When W(Ta) in Ba2TiTaO6 [Fm-3m] (1 in every 4 substituted) is calculated with r2SCAN (remark: doubtful), the substitution energy is 3.0 eV.
We ran r2SCAN+rVV10 on Pb(Al) in Co2Al2Si [P-3m1] (1 in every 12 substituted) and found that its substitution energy is 2.1 eV.